TiSi (Pnma, orthorhombic), off-center P_Ti by DFT (PBEsol) (remark: not checked against measurements) → E_f − E_f,min for P sites, Ti-rich limit bounded by zero native defect formation energy 6.83 eV, E_f − E_f,min for P sites, Si-rich limit bounded by zero native defect formation energy 0.16 eV, formation energy relative to the most stable P site, at the midpoint of the chemical potential range 3.49 eV
SiCO glass without hydrogen (carbon content 9 at.%, represented by Si42C10O64), one HF molecule, site of lowest insertion energy in one supercell, nearest atom of the unperturbed glass 2.61 Å from its center, tightest contact H–O 1.69 Å by rev-vdW-DF2 on r2SCAN+rVV10 geometries (remark: not checked against measurements; the glass is a bond-switching model; for the intact gas, which may also react with the glass) → solution energy (relative to the free gas, negative if bound) -0.44 eV
rutile TiO2 with 3 Ga for Ti and 3 Ta for Ti in 8 formula units, one quasi-random cell, stress-free, space group Imm2 by r2SCAN+rVV10 (remark: not checked against measurements) → theoretical energy band gap 2.61 eV
thermal ALD of Ru on Ru(0001) from Ru(CH2CHCHCH2)(CO)3, then O2, then CH3OH, doses: 10 Pa for 2 s then 100 Pa for 10 s then 100 Pa for 10 s, with 5 s purges by a mean-field microkinetic model on rev-vdW-DF2 (worse than guessing on published processes) (remark: this model missed its lab check; the precursor already loosens a ligand as it lands; the model has no sink for the precursor's carbon, so any that stays limits growth; self-limited growth) → net Ru loading per cycle at T = 100 °C 0.68 atoms/nm², net Ru loading per cycle at T = 200 °C 3.8 atoms/nm², net Ru loading per cycle at T = 300 °C 3.7 atoms/nm², net Ru loading per cycle at T = 400 °C 2.7 atoms/nm²
clean Ge(001)-(2×1) with a top layer of Si, reaction PH3(g) → PH2* + H* (dissociative adsorption) at the two atoms of one dimer (bare Si and bare Si), A = 2.56 nm² per surface cell by HSE06-D3(BJ)//r2SCAN+rVV10 (remark: not checked against measurements) → adsorption energy before reaction (negative if bound) -1.37 eV, reaction energy relative to the separated reactants -2.42 eV
AlN, point defect N_Al, charge +3, spin 1/2, about Cs symmetry, nucleus: Al with 4 N at 1.87 to 1.91 Å, 1.91 Å from the atom with the most spin by PBEsol on HSE06 geometries (remark: the isotropic part lacks core polarization) → ²⁷Al isotropic hyperfine coupling constant -22.2 MHz, b(²⁷Al) = (A∥ − A_iso)/2 1.27 MHz
*SiH2 → *SiH + *H on t-WSi2(112) (tetragonal phase, Si-terminated) by RPBE//rev-vdW-DF2 (remark: not checked against measurements) → reaction energy for separately adsorbed reactants and products -0.22 eV
a-InGaZnO4 (cooling rate 270 K/ps), Ga atom (bonded to 4 O at 1.82 to 1.90 Å), no defects, quench #4 by DFT (r2SCAN) (remark: such values missed their lab check; a learned potential made the glass) → ⁷¹Ga NMR quadrupolar coupling parameter C_Q -17.4 MHz, EFG tensor asymmetry 0.73